1. Mg3ZnTe4 (space group P-43m), +1% biaxial strain in the (111) plane: PBE volume 33.6 Å³/atom
2. In3GaTe2Se2 (space group F222), +1.5% biaxial strain in the (010) plane: MACE-MPA-0 (machine-learned potential) energy relative to the unstrained cell 2.227 meV/atom, mean in-plane stress, positive in tension 0.756 GPa
3. Ag2 Sc1 (space group I4/mmm): MACE-MPA-0 (machine-learned potential) volume 19.2 Å³/atom
4. Y3NbO7 (space group Cmmm), at 5 GPa: r²SCAN longest distance from Nb to its first shell of neighbours 1.980 Å, change in volume -2.909 %
5. Al1 C4 Nb6 Si1 (space group P-6m2): r2SCAN+rVV10 calculated band gap 0.00 eV
6. FeB2N3 (space group R32), -2.4% biaxial strain in the (0001) plane: rev-vdW-DF2 largest spin moment on one atom 0.691 μB, energy relative to the unstrained cell 22.08 meV/atom, mean in-plane stress, positive in tension -16.79 GPa
7. Rb2LiNi3F12 (space group C2/m): PBE+U volume 14.2 Å³/atom
8. NiSi (space group Pnma), on the lattice of NiGe: PW91 density of states within about 0.2 eV of the Fermi level 0.347 states/eV per atom
9. Ba2 Ca1 O9 Ti3 (space group Cmmm), sheared by +1.2% between the [001] and [100] axes: AM05 hole mass (harmonic mean over directions) 1.105 m_e
10. ordered GaTe0.5Se0.5, freestanding sheet, biaxially strained in plane by +2%: LDA (remark: doubtful) electron affinity 4.76 eV
11. Bi1 Li2 Nb1 O6 (space group P4/m): SevenNet-l3i5 (machine-learned potential) bulk modulus 115 GPa
12. rhombohedral perovskite KNbO3: PBE mean electron effective mass 0.92 m_e
13. ordered Hf0.5Ti0.5N (space group P4/mmm), biaxially strained by -1% in the (100) plane: PBEsol lattice constant c 4.324 Å, density 10.24 g/cm³, mean distance to the nearest neighbour 2.162 Å, shortest distance from Ti to its first shell of neighbours 2.162 Å, longest distance from Ti to its first shell of neighbours 2.185 Å, strain normal to the (100) plane 0.626 %
14. 2H-Si0.5Ge0.5: GFN1-xTB (tight binding) shear modulus (Hill average) 38.04 GPa, Young's modulus (Hill average) 97.74 GPa, energy relative to the Cm structure 14.68 meV/atom
15. SnSi4C5 (space group Imm2): GFN1-xTB (tight binding) (remark: doubtful) hole mass (harmonic mean over directions) 0.837 m_e
16. Cd2SeTe (space group R3m): PBEsol (remark: without LO-TO splitting) highest zone-center phonon frequency 176 cm-1